Calculated properties

With GGA-PBEsol, we obtain for NaLiReI6 (P312) (remark: not the ground state; doubtful: it includes the strain energy of another functional's geometry) a mixing energy relative to Li2ReI6 and Na2ReI6 in the P-31m structure of 4.871 meV atom⁻¹.